Calculated properties

Within PET-MAD-S 1.6 (machine-learned potential), LaRh3Si2 (P6/mmm) is found to have a formation energy of -1.08 eV atom⁻¹.
Within GGA-PBE, Na2TlIn (F-43m) is found to have a formation energy of -0.13 eV atom⁻¹.
rhombohedral InSbSe₂Te (R3m) was studied in LDA, where its formation energy equals -0.34 eV atom⁻¹.
Within SevenNet-l3i5 (machine-learned potential), MgCd2Hg3S6 (P3m1) is found to have a formation energy of -0.51 eV atom⁻¹.
orthorhombic MgSe₂Zn (Pmc2₁) was studied in r²SCAN, where its formation energy equals -1.15 eV atom⁻¹.
Within GGA-PBE, tetragonal S₃Te₂Zn₅ (I4̄m2) is found to have a formation energy of -0.62 eV atom⁻¹.
Within GGA-PBEsol, rhombohedral Al₄As₆In₃N (R3m) is found to have a formation energy of -0.18 eV atom⁻¹.
tetragonal Al₄CuRu (I422) was studied in GGA-PBEsol (remark: doubtful: it includes the strain energy of another functional's geometry), where its formation energy equals -0.31 eV atom⁻¹.
ScTaO4 (Pbcn) was studied in MACE-MPA-0 (machine-learned potential), where its formation energy equals -3.29 eV atom⁻¹.
rhombohedral Ge₄SSnTe₄ (R3m) was studied in r²SCAN (remark: doubtful: it includes the strain energy of another functional's geometry), where its formation energy equals -0.09 eV atom⁻¹.
Within LDA, orthorhombic Br₂Ni₂OS (Pmm2) is found to have a formation energy of -0.60 eV atom⁻¹.
Within GGA-PBEsol, tetragonal O₆SbSr₂Ta (I4/m) (remark: doubtful: it includes the strain energy of another functional's geometry) is found to have a formation energy of -2.60 eV atom⁻¹.
Within LDA, 2H-silicon carbide (P6₃mc) (initialized in the wurtzite phase) (remark: doubtful: it includes the strain energy of another functional's geometry) is found to have a formation energy of -0.27 eV atom⁻¹. Experiment gives SiC (3C, F-43m) a formation enthalpy of -62.7 kJ/mol (298 K).
Within AM05+SOC, Laves phase Bi₂Rb (remark: doubtful: it includes the strain energy of another functional's geometry) is found to have a formation energy of -0.32 eV atom⁻¹.
Hg2AsBr (R3m) was studied in SevenNet-0 (machine-learned potential), where its formation energy equals -0.21 eV atom⁻¹.
Within GGA-PBE, Pb2ZrTiO6 (Amm2) is found to have a formation energy of -2.38 eV atom⁻¹.
Within LDA, monoclinic BiSbTe₄Tl₂ (C2/m) (remark: doubtful: it includes the strain energy of another functional's geometry) is found to have a formation energy of -0.22 eV atom⁻¹.
Within GGA-PBE, Zn3SeTe2 (P63mc) is found to have a formation energy of -0.52 eV atom⁻¹.
Within GGA-PBE, trigonal As₂CaGaLi (P3m1) is found to have a formation energy of -0.77 eV atom⁻¹.
MgGeZnO3 (P3m1) was studied in MACE-MPA-0 (machine-learned potential), where its formation energy equals -1.69 eV atom⁻¹.
Within GGA-PBEsol, Na2Pd3Se4 (Fddd) is found to have a formation energy of -0.57 eV atom⁻¹.
Within LDA, orthorhombic Hf₂LuNaO₆ (Pmm2) (remark: doubtful: it includes the strain energy of another functional's geometry) is found to have a formation energy of -3.41 eV atom⁻¹.
Within SCAN, Sn2STe (P4/mmm) (remark: doubtful: it includes the strain energy of another functional's geometry) is found to have a formation energy of -0.20 eV atom⁻¹.
Within GGA-PBE, rhombohedral Al₂HfMgO₆ (R32) is found to have a formation energy of -2.90 eV atom⁻¹.
CaHfAg2Sn4 (P4/mmm) was studied in RPBE (remark: doubtful: it includes the strain energy of another functional's geometry), where its formation energy equals -0.16 eV atom⁻¹.
orthorhombic O₆Pb₂SnTi (Pmm2) was studied in SevenNet-0 (machine-learned potential), where its formation energy equals -1.89 eV atom⁻¹.
trigonal Al₃N₂P (P3m1) was studied in GGA-PBE, where its formation energy equals -0.84 eV atom⁻¹.
Ge5C7 (P3m1) was studied in GGA-PBE, where its formation energy equals 0.76 eV atom⁻¹.
Within SevenNet-0 (machine-learned potential), monoclinic Cd₂SSe (Cc) is found to have a formation energy of -0.63 eV atom⁻¹.
Within GGA-PBE, trigonal CdGe₂Te₃ (P3̄m1) is found to have a formation energy of -0.14 eV atom⁻¹.
tetragonal zinc oxide (P4/nmm) was studied in SevenNet-l3i5 (machine-learned potential) (remark: doubtful: it includes the strain energy of another functional's geometry), where its formation energy equals -1.06 eV atom⁻¹. Measurements on ZnO (P63mc) find a formation enthalpy of -83.17 kcal/mol (powder, 298 K, inactive, BET 0.5 m2/g).
Within SCAN, tetragonal BrClSn (P4/nmm) (remark: doubtful: it includes the strain energy of another functional's geometry) is found to have a formation energy of -0.93 eV atom⁻¹.